Computed values

| Crystal | Space group | Case | Functional | Remark | Result | measured |
|---|---|---|---|---|---|---|
| K3BP2 | C2/c | (1 1 0) slab, film 6.2 angstroms in thickness | HISS | - | calculated minimum vertical band gap 2.169 eV | - |
| VPdS2 | P-6m2 | (11-20) surface, 6.1 Å film | r2SCAN+SOC | - | work function 4.77 eV | - |
| HfRhCuZn | F-43m | (1 1 0) slab, film 6.6 angstroms in thickness | HSE06 hybrid DFT | - | density of states within about 0.2 eV of the Fermi energy 0.569 states/eV per atom | - |
| Pd2Au2Cu | C2/m | (1 1 0) slab, film 3.5 angstroms in thickness | DFT (PBEsol) | - | density of states within about 0.2 eV of the Fermi energy 0.688 states/eV per atom | - |
| HfV6Sn6 | P6/mmm | (10-11) slab, film 8.3 angstroms in thickness | optB88-vdW | - | density of states within about 0.2 eV of the Fermi energy 0.731 states/eV per atom | - |
| RuNiSi | Pnma | - | PBEsol+DMFT | - | calculated band gap 0.00 eV | - |
| AcZnAsO | P4/nmm | (1 0 1) slab, film 7.6 angstroms in thickness | HSE06 hybrid DFT | - | mean distance to the closest neighbouring atom 2.447 angstrom; extent of the slab's atomic coordinates along the surface normal 6.848 angstrom; shortest nearest-neighbor distance 2.385 angstrom | - |
| CaYSn2 | P4/mmm | As atom occupying a Sn lattice site (As_Sn), on 1 of 16 sublattice sites | r2SCAN meta-GGA | - | density of states within about 0.4 eV of the Fermi energy 0.555 states/eV per atom | - |
| Nb9TeSe5 | Fmm2 | - | r2SCAN+D3(BJ) | doubtful: the average over energy may be far from the value at the Fermi level itself, and can even change the other way | density of states within about 0.4 eV of the Fermi energy 0.499 states/eV per atom | - |
| PbN2S2 | P2_12_12_1 | Cl atom occupying a S lattice site (Cl_S) (1-fold site), on 1 of 16 sublattice sites | r2SCAN+rVV10 | - | substitution energy 0.97 eV | - |
| Nb2O2F3 | C2/c | (0 0 1) slab, film 8.1 angstroms in thickness | DFT (PBEsol) | - | calculated band gap 0.00 eV | - |
| TeS | C2 | - | r2SCAN+D3(BJ)-ATM+SOC | - | cell volume per atom 29.5 Å³ per atom | - |
| CoAgAl2 | Fm-3m | - | HSE06 hybrid DFT | - | calculated band gap 0.00 eV | - |
| Hf4CN3 | P-3m1 | - | MACE-MPA-0 (machine-learned potential) | without LO-TO splitting | ω_max(Γ) 599 1/cm | - |
| FePd3Pt | Cm | - | HSE06 hybrid DFT | - | net magnetization 0.96 μB/atom | - |
| Cr2B | I4/mcm | S substituting for B, 1 in 8 | r2SCAN meta-GGA | - | unit cell dimension a 5.146 angstrom; lattice parameter c 4.284 angstrom; avg. dopant–NN distance (10 neighbors) 2.257 angstrom; relative change in volume per atom 2.410 % | - |
| IrRuO4 | P2_1/c | - | AM05 | doubtful: it includes the strain energy of another functional's geometry | energy of mixing ΔE_mix (reference states: RuO2 and IrO2, both in space group Pa-3) -10.60 meV atom⁻¹ | - |
| Li3Ba2NbN4 | C2/c | (0 0 1) slab, film 4.8 angstroms in thickness | r2SCAN meta-GGA | - | valence band maximum below the vacuum level 2.42 eV | - |
| Au3In4Sn2 | I-4m2 | neutral C at an interstitial site (C_i), pure-element reservoirs, 45-atom supercell | DFT (PBEsol) | doubtful | defect formation enthalpy ΔHf 3.85 eV | - |
| LaAg4Al2 | I4/mmm | (1 0 0) slab, film 7.0 angstroms in thickness | MACE-MPA-0 (machine-learned potential) | - | surface energy 0.87 J/m2 | - |
| Hf3TaO | R-3m | - | SevenNet-l3i5 (machine-learned potential) | - | cell volume per atom 17.3 Å³ per atom | - |
| Pb3Sn2HgTe6 | Pm | Bi atom occupying a Pb lattice site (Bi_Pb) (site 2 of 3), on 1 of 6 sublattice sites | DFT (PBEsol) | - | density of states within about 0.4 eV of the Fermi energy 0.249 states/eV per atom | - |
| cubic titanium trialuminide | - | - | vdW-DF | - | calculated band gap 0.00 eV | TiAl3 (phase not stated): band gap 0 eV (metallic, no gap) |
| TaV2SnS8 | P2/m | In atom occupying a vanadium lattice site (In_V) (site 2 of 2), on 1 of 4 sublattice sites | SCAN+rVV10 | - | density of states within about 0.4 eV of the Fermi energy 0.294 states/eV per atom; spin polarisation in the vicinity of the Fermi level 74.03 %; total magnetic moment per cell 3.991 μ_B; maximum spin magnetic moment on a single atom 1.677 μ_B | - |